| Formula | Symmetry | Theory | Remark | ΔEf [eV per atom] |
|---|---|---|---|---|
| trigonal Ba₂Li₆In | P-3m1 | r2SCAN meta-GGA | - | -0.13 |
| LaY4ScO9 | Cm | r2SCAN meta-GGA | - | -3.81 |
| IrPtNiGa | P4/nmm | DFT-LDA | doubtful: it includes the strain energy of another functional's geometry | -0.29 |
| tetragonal ZnCoS₂ | P-4m2 | DFT-LDA | - | -0.32 |